Computed values

With GGA-PBEsol, we obtain for Pt$_{2}$GeSi(010) surface in Pmc2$_{1}$ (12.0 Å thick layer) an E$_{vac}$ − E$_{F}$ of 4.7 eV.
Calculations on neutral V$_{\mathrm{Cu}}$ (next to 8 Al and 3 Cu) in Ni$_{2}$Cu$_{4}$Al$_{9}$ in P-3m1 (45 atoms per supercell) with OFR2 yield a D(E) averaged from about 0.4 eV below to about 0.4 eV above E$_{F}$ of 0.226 states/eV per atom.